Simulation summary

compound & case & functional & remark & relative Gibbs energy of the pre-reactive complex (25 °C, separated reactants as zero) [kJ/mol] & ΔG(INT) vs. separated reactants (adduct, 25 °C) [kJ/mol] & G(product complex) − G(separated reactants) at 25 °C [kJ/mol] \\
\hline
aqueous cleavage of the Si-O bond of Si(CH3)2-O in the ring Si(CH3)2O(SiH2O)2 (a cluster model of a low-k organosilicate) by HF & 3 additional explicit water molecules, 1 M etchant, associative mechanism & r2SCAN-D4/SMD//B3LYP-D4 & this method missed its lab check & 31.8 & 84.4 & 1.8 \\